Calculated properties

When Ba4Zr3SnO12 (space group Im-3m, no. 229) is calculated with r2SCAN+rVV10, the computed band gap is 4.30 eV. We ran GFN1-xTB (tight binding) on WS3 (tungsten trisulfide) (space group P6/mmm, no. 191) and found that its computed band gap is 0.00 eV. We ran HSE06@PBE on ordered In1.5Al0.5O3 (space group R3, no. 146) and found that its computed band gap is 3.12 eV. As measured, unstrained NaSbO3 (ilmenite, R-3) has a band gap of 3.6 eV. When ilmenite sodium antimonate (space group R-3, no. 148) (+0.5% biaxial strain in the (0001) plane) is calculated with HSE06, the computed band gap is 4.40 eV.